{"compound": "Al2GaIn2BAs6", "space_group": "P1, No. 1", "system": "P1 order with 55% unlike pairs", "method": "r²SCAN", "calculated density [g/cm³]": 4.929, "⟨d_NN⟩ [angstrom]": 2.368, "a-axis lattice constant [angstrom]": 7.996, "b [angstrom]": 8.058, "unit-cell parameter c [angstrom]": 10.54}
{"compound": "SrLi2AsP", "space_group": "I4mm, No. 107", "method": "r²SCAN", "calculated density [g/cm³]": 3.539, "⟨d_NN⟩ [angstrom]": 2.641, "a-axis lattice constant [angstrom]": 4.289, "unit-cell parameter c [angstrom]": 10.58, "average distance from the Sr site to its 16 nearest neighbors [angstrom]": 3.334}
{"compound": "Sc2AsBi", "space_group": "P4/mmm, No. 123", "method": "r²SCAN", "calculated density [g/cm³]": 6.476, "⟨d_NN⟩ [angstrom]": 2.883, "a-axis lattice constant [angstrom]": 4.077, "unit-cell parameter c [angstrom]": 5.767, "average distance from the Sc site to its 6 nearest neighbors [angstrom]": 2.883}
{"compound": "Pb2Sn6O", "space_group": "P-3m1, No. 164", "method": "GGA-PBEsol", "calculated density [g/cm³]": 8.506, "⟨d_NN⟩ [angstrom]": 2.671, "a-axis lattice constant [angstrom]": 6.807, "unit-cell parameter c [angstrom]": 5.559, "average distance from the Sn site to its first coordination shell [angstrom]": 2.475}
{"compound": "antiperovskite CuFe3N", "method": "r²SCAN", "calculated density [g/cm³]": 7.491, "⟨d_NN⟩ [angstrom]": 2.051, "a-axis lattice constant [angstrom]": 3.787, "average distance from the Fe site to its 2 nearest neighbors [angstrom]": 1.894, "experiment": "CuFe3N (antiperovskite, Pm-3m): a = 3.774 Å (polycrystalline 80 nm film on Si(001), XRD)"}
{"compound": "Al3PBi2", "space_group": "P4/mmm, No. 123", "method": "r²SCAN", "calculated density [g/cm³]": 6.782, "⟨d_NN⟩ [angstrom]": 2.919, "a-axis lattice constant [angstrom]": 3.332, "unit-cell parameter c [angstrom]": 11.69, "average distance from the Al site to its first coordination shell [angstrom]": 3.135}
{"compound": "LaAg2Ga2", "space_group": "I4/mmm", "method": "r²SCAN", "calculated density [g/cm³]": 7.801, "⟨d_NN⟩ [angstrom]": 2.713, "a-axis lattice constant [angstrom]": 4.486, "unit-cell parameter c [angstrom]": 10.45, "average distance from the Ga site to its 5 nearest neighbors [angstrom]": 2.600}
{"compound": "RuBaN3", "space_group": "C2/m, No. 12", "method": "r²SCAN", "calculated density [g/cm³]": 4.700, "⟨d_NN⟩ [angstrom]": 1.785, "a-axis lattice constant [angstrom]": 11.49, "b [angstrom]": 4.808, "unit-cell parameter c [angstrom]": 7.179, "β (conventional cell) [deg]": 92.52}
{"compound": "PtCo5Mn2", "space_group": "P4mm, No. 99", "method": "GGA-PBEsol", "calculated density [g/cm³]": 10.63, "⟨d_NN⟩ [angstrom]": 2.451, "a-axis lattice constant [angstrom]": 2.733, "unit-cell parameter c [angstrom]": 12.55, "average distance from the Co site to its first coordination shell [angstrom]": 2.580}
{"compound": "In4SeS2", "space_group": "R-3m, No. 166", "method": "r2SCAN+rVV10", "calculated density [g/cm³]": 5.923, "⟨d_NN⟩ [angstrom]": 2.805, "a-axis lattice constant [angstrom]": 3.990, "unit-cell parameter c [angstrom]": 36.74, "average distance from the In site to its first coordination shell [angstrom]": 2.860}
{"compound": "C3Si", "space_group": "Imm2, No. 44", "method": "GGA-PBEsol", "calculated density [g/cm³]": 2.924, "⟨d_NN⟩ [angstrom]": 1.568, "a-axis lattice constant [angstrom]": 2.713, "b [angstrom]": 10.99, "unit-cell parameter c [angstrom]": 4.885, "average distance from the C site to its 4 nearest neighbors [angstrom]": 1.731}
{"compound": "NiLa2As", "space_group": "Pnma, No. 62", "method": "r²SCAN", "calculated density [g/cm³]": 6.883, "⟨d_NN⟩ [angstrom]": 2.674, "a-axis lattice constant [angstrom]": 7.903, "b [angstrom]": 4.393, "unit-cell parameter c [angstrom]": 11.44, "average distance from the As site to its first coordination shell [angstrom]": 2.527}